Simulation summary

Sn$_{2}$SiGe$_{3}$ (Imm2, No. 44), +0.5% biaxial strain in the (001) plane by DFT (LDA) => density of electronic states g(E) within roughly 0.2 eV on either side of the Fermi level 0.031 states/eV per atom, strain energy per atom 0.443 meV atom⁻¹, avg. in-plane stress (+ = tension) 0.564 GPa
CdBaF$_{4}$ (R$\bar{3}$m, No. 166) by PET-MAD-S 1.6 (machine-learned potential) => mean atomic volume 16.2 A^3/atom
alpha-bismuth ferrite, +3.6% biaxial strain in the (0001) plane by mBJ (remark: doubtful) => hole effective mass m$_{h}$* harmonically averaged over directions 1.726 m0
CdGe$_{2}$SiTe$_{5}$ (P3m1, No. 156) by rev-vdW-DF2 => heat of formation -0.04 eV atom⁻¹
HfO2 (Pca21), +0.8% uniaxial strain along [010] by DFT-PBEsol => longest center-to-vertex distance in the Hf coordination polyhedron 2.219 Å, mean transverse normal strain -0.225 %
ZrS2, sheet, -1.5% uniaxial strain along a shortest lattice vector by PET-OMAD-S+D3(BJ) (machine-learned potential) (remark: without LO-TO splitting) => highest-frequency Γ mode without LO–TO splitting 346 cm^-1
Ir2CoAl3 (C2/m), +2.4% uniaxial strain along [010], other dimensions held by DFT-PBE => maximum local spin moment 0.198 Bohr magnetons
Ga$_{3}$PAs$_{2}$ (P3m1, No. 156) by DFT-r2SCAN => C33 163.7 GPa, C44 45.21 GPa, Poisson's ratio (Hill) 0.230, H$_{V}$ (empirical estimate) 7.684 GPa, aggregate compressional wave velocity V$_{P}$ 5.424 km/s, polycrystalline transverse sound velocity 3.212 km/s
α-SnO (P4/nmm) by DFT-PBEsol => density of electronic states g(E) within roughly 0.2 eV on either side of the Fermi level 0.039 states/eV per atom
Hf3Zr2O10 (R-3m), +3% biaxial strain in the (10-10) plane by DFT-PBEsol => mean atomic volume 11.0 A^3/atom
perovskite potassium magnesium fluoride (Pm$\bar{3}$m, No. 221) by GW (G0W0@PBE) => calculated bandgap 11.38 eV
AlBN2 (P-6m2) by PBE+D3 => heat of formation -0.50 eV atom⁻¹